Task: estimate the r2SCAN+rVV10 result for amorphous As25Sb14Se61 (remark: a learned potential made the glass; its conductivities tend to be high).
Answer: Cahill-Pohl minimum thermal conductivity at 300 K 0.25 W m⁻¹ K⁻¹, Cahill-Pohl minimum thermal conductivity at high temperature 0.26 W m⁻¹ K⁻¹, speed of sound (longitudinal) 2.16 km/s and shear wave velocity 1.13 km/s

Task: estimate the r2SCAN+rVV10 result for (Hf0.55Si0.45)O2 glass (remark: a learned potential made the glass).
Answer: Cahill-Pohl minimum thermal conductivity at 300 K 0.86 W m⁻¹ K⁻¹, Cahill-Pohl minimum thermal conductivity at high temperature 0.94 W m⁻¹ K⁻¹, speed of sound (longitudinal) 4.41 km/s and shear wave velocity 2.53 km/s